First-principles data

* hydroxylated α-Al2O3(0001), with 15.3 bridging OH per nm², N atom (in a molecule with no bond to the surface; bonded to C and Mo; one of 2 alike) of intact adsorbed Mo(NtBu)2(NMe2)2, coverage 0.73 per nm²: r2SCAN+rVV10 N-C bond distance 1.44 Å, N-Mo bond distance 1.76 Å, height above the topmost non-hydrogen atom of the adsorbate-free surface 4.2 Å